According to r2SCAN+rVV10, an isolated Rh adatom on free-standing 1H-phase monolayer MoS₂ with one S vacancy in the top surface, strained biaxially by +6% (tensile) (where it lands from below) (remark: this method missed its lab check) has a height above the sheet's mid-plane of -1.33 Å.
At the r2SCAN+rVV10 level, one antimony atom on free-standing monolayer 1H-WSe₂ with one tungsten vacancy (at its deepest site) shows a height above the sheet's mid-plane of 0.00 Å, a Bader charge of Sb of 1.06 e, a Hirshfeld moment of Sb of 0.00 μB, a net spin moment of 1 μB, a shortest Sb-Se distance of 2.64 Å and a shortest Sb-W distance of 3.16 Å.
At the r2SCAN+rVV10 level, single Li atom on freestanding 1T-ZrS₂ monolayer with one S vacancy in the top S layer (where it lands from below) (remark: this method missed its lab check) shows a height above the sheet's mid-plane of -2.57 Å.
According to r2SCAN+rVV10, one Pd atom on free-standing monolayer 1T-PtS2 with one S vacancy in the upper face (where it lands from above) (remark: this method missed its lab check) has a height above the sheet's mid-plane of 1.50 Å.